With DD-PBE0 on HSE06 geometries, we obtain for an iron substitutional on titanium in anatase titanium(IV) oxide (charge 0, spin 2, about D2d symmetry, nucleus: Ti with 6 O at 1.89 to 2.01 Å, 3.78 Å from the atom with the most spin, mean of 4 alike) (remark: hardly checked against measurements for such a metal) an isotropic ⁴⁷Ti hyperfine coupling a of -0.43 MHz and an axial ⁴⁷Ti hyperfine coupling b (A∥ = a + 2b) of -0.18 MHz.